DFT results

HSE06-D3(BJ)//r2SCAN+rVV10 with a CCSD(T) cluster correction run on low-cristobalite SiO2(101) carrying 4.9 single silanol (≡Si–OH) sites per nm², etch step (*O)3Si(SH) + H2O(g) → (*O)2Si(OH)(SH) + *OH (H2O breaking the Si-O back bond), cell area 1.63 nm² (remark: not checked against measurements) finished: adsorption energy of the pre-reaction complex (negative if exothermic) = -0.55 eV, ΔE (separated reactants → product) = 1.02 eV
r2SCAN+rVV10 run on Si(100)-(2×1) surface with every surface dimer terminated by one Br per atom, etch step (*Si)2(*SiBr)SiBr + H(g) → Si-H-Si, with the radical bridging the two atoms whose bond has parted (H• breaking the Si-Si dimer bond), 1.18 nm² supercell (remark: not checked against measurements) finished: adsorption energy of the unreacted molecule (negative = exothermic) = -0.09 eV